| Formula | System | Functional | Remark | Change in vacuum level on adsorption (after minus before) [eV] |
|---|---|---|---|---|
| hydroxylated (001) surface of anatase TiO₂ with 4.7 terminal OH groups per nm² | reacted MeCHO (turned into C2H5O2 (with OH from the slab, on Ti)), coverage 0.78 per nm² | r2SCAN on r2SCAN+rVV10 geometries | the real surface's full reconstruction is left out; other products may be lower | -0.12 |
| hydroxylated hexagonal La₂O₃(0001) (10.0 OH/nm²) | reacted SiHCl3 (split into Cl2HSi (on O) and Cl (on La)), coverage 0.83 per nm² | r2SCAN on r2SCAN+rVV10 geometries | one of several forms of this termination; the surface is metastable, as it has a lower form; other products may be lower | 1.01 |
| F-terminated monoclinic HfO₂(001) (7.6 bridging F/nm²) | intact adsorbed acetic acid, coverage 0.95 per nm² | r2SCAN on r2SCAN+rVV10 geometries | one of several forms of this termination; the surface is metastable, as it has a lower form | -0.83 |
| amorphous Al₂O₃ with 7.2 OH groups/nm² | intact adsorbed SiPh(OMe)3, coverage 0.45 per nm² | r2SCAN on r2SCAN+rVV10 geometries | one small patch, and a learned potential made the glass; the surface is metastable, as it has a lower form | -0.43 |
| GaN(101̄0) surface with every topmost Ga capped by one NH₂ and every topmost N by one H | adsorbed product of the step NH2* + N2H4 → NHNH2* + NH3, coverage 1.01 per nm² | r2SCAN on r2SCAN+rVV10 geometries | the product may have lower forms | -0.18 |
| clean silicon (111) surface with its 2×2 adatom–rest-atom reconstruction | intact adsorbed HfCl4, coverage 0.65 per nm² | r2SCAN on r2SCAN+rVV10 geometries | the real surface's full reconstruction is left out; partly dissociated, with a bond stretched by over 18%; at best metastable, as a reacted form is lower | 0.22 |
| amorphous Si₃N₄ with NH₂ and NH surface densities of 4.3 and 4.3 nm⁻², respectively | intact adsorbed iPrOH, coverage 0.86 per nm² | r2SCAN on r2SCAN+rVV10 geometries | one small patch, and a learned potential made the glass; the surface is metastable, as it has a lower form | 0.04 |
| silanol-terminated SiO₂ (α-cristobalite, (101) face) with 4.9 single ≡Si–OH sites per nm² | intact adsorbed Ga(iPr)3, coverage 0.61 per nm² | r2SCAN on r2SCAN+rVV10 geometries | - | 0.13 |
| adsorbate-free wurtzite-type ZnO(101̄0) | reacted MoO2Cl2 (split into ClMoO2 (on O and Zn) and Cl (on Zn)), coverage 0.75 per nm² | r2SCAN on r2SCAN+rVV10 geometries | other products may be lower | 0.73 |
| bare Si₀.₅Ge₀.₅(100) in the p(2×2) buckled-dimer reconstruction | intact adsorbed ZnEt2, coverage 0.82 per nm² | r2SCAN on r2SCAN+rVV10 geometries | one random arrangement of the alloy; at best metastable, as a reacted form is lower | -0.10 |
| hydroxylated m-ZrO₂(1̄11) at a bridging OH coverage of 4.5 nm⁻² | reacted Hf(NEt2)4 (turned into C16H41HfN4 (with H from the slab, on O)), coverage 0.56 per nm² | r2SCAN on r2SCAN+rVV10 geometries | other products may be lower | -0.23 |